DFT results

Compound	Space group	Functional	Bulk modulus [GPa]
RuOF2	Immm	r2SCAN+rVV10	86